{"formula": "indium monobismuthide (InBi)", "sg": "#129", "case": "(101) face, t_film = 10.4 Å", "xc": "HSE06", "remark": "doubtful", "electronic DOS in a window of about ±0.2 eV centered on the Fermi energy [states/eV per atom]": 0.196}
{"formula": "divanadium pentoxide (V2O5)", "sg": "#2", "case": "Ca substituting for vanadium (5-fold site), 1 in every 8 substituted", "xc": "r2SCAN+rVV10", "remark": "doubtful: it includes the strain energy of another functional's geometry", "substitution energy [eV]": 5.0}
{"formula": "TiWCo5RuAl4", "sg": "#47", "xc": "PBEsol", "electronic DOS in a window of about ±0.4 eV centered on the Fermi energy [states/eV per atom]": 0.585, "spin polarisation near the Fermi level [%]": 13.93, "maximum local spin moment [μB]": 0.636, "excess enthalpy over a mechanical mixture of Pmmm TiWRu6Al4 and Pmmm TiWCo6Al4 [meV/atom]": 22.01}
{"formula": "dibismuth triselenide (Bi2Se3)", "sg": "#164", "xc": "HSE06+D3", "cell length a [Å]": 4.127, "lattice constant c [Å]": 10.11, "mass density [g/cm³]": 7.294, "mean nearest-neighbour (NN) spacing [Å]": 2.883, "mean nearest-neighbour (NN) distance of bismuth for a coordination number of 6 [Å]": 2.952, "experimental value": "Bi2Se3 (R-3m): density = 7.27 g/cm³ (solid at its melting point)"}
{"formula": "CaSiO3", "sg": "Cmcm", "xc": "PBEsol", "calculated Eg [eV]": 3.6}
{"formula": "Li2RuBr6", "sg": "#162", "xc": "r2SCAN+D3(BJ)", "spin polarisation near the Fermi level [%]": -100, "maximum local spin moment [μB]": 1.431}
{"formula": "MgZnTe2", "sg": "#33", "xc": "HISS", "calculated Eg [eV]": 3.1}
{"formula": "Ga13N2", "sg": "#166", "xc": "PET-OMat-S (machine-learned potential)", "E_f [eV per atom]": 0.1}